Computed values

We ran transition-state theory on rev-vdW-DF2//r²SCAN+rVV10 (no better than guessing on published processes) on the initial uptake of tricarbonyl(trimethylenemethane)ruthenium after the inhibitor butylphosphonic acid (100 Pa; a layer with a one-molecule gap in each cell wherever it stays) on TiN(111) bearing a full monolayer of O on the next N sites, one third of them capped with H, vs. amorphous SiO2 at 4.1 OH/nm² (precursor pressure of 10 Pa) (remark: this method missed its lab check on sticking probabilities; first steps on ideal surfaces, not a film's selectivity; one patch of a glass that a learned potential made; the reference surface relaxed to a lower form; the slab has a lower form; this approach missed its lab check on selectivity; uptake on SiO2 may be too high; uptake on oxidised TiN is rough) and found that its log₁₀ of the uptake selectivity ratio, oxidized TiN over SiO2, at 150 °C is 3.1 and its log₁₀ of the uptake selectivity ratio, oxidized TiN over SiO2, at 250 °C is 2.3.